Calculated properties

## Be1 Bi2 Cs4 (R-3m)
r²SCAN+rVV10 results
shortest Be–Bi bond length: 2.34 Å
shortest Cs–Be bond length: 3.83 Å
shortest Cs–Bi bond length: 3.84 Å

## Au4 Cu1 Mg2 (I4/mmm)
r²SCAN results
average net Bader charge per Mg atom: 1.62 e
average net Bader charge per Cu atom: 0.04 e
average net Bader charge per Au atom: -0.82 e